First-principles data

| Compound | Symmetry | Case | Theory | Remark | Result | experiment |
|---|---|---|---|---|---|---|
| MnFeCo2Ni4 | #25 | - | MACE-MPA-0 (machine-learned potential) | without LO-TO splitting | highest phonon wavenumber at q = 0 (without LO–TO splitting) 259 1/cm | - |
| NbAl | #123 | - | DFT (PBE) | - | formation energy from the elements -0.29 eV atom⁻¹ | - |
| 2H-silicon carbide | #186 | -1.5% uniaxial strain along [0001] | DFT (r2SCAN) | - | electron band mass 0.35 mₑ | unstrained SiC (alpha, wurtzite, P63mc): electron mass = 0.6 m_e (300 K) |
| ordered Cd0.5Zn0.5Se | #156 | - | DFT (PBEsol) | - | atomic volume 25.2 Å3/atom | - |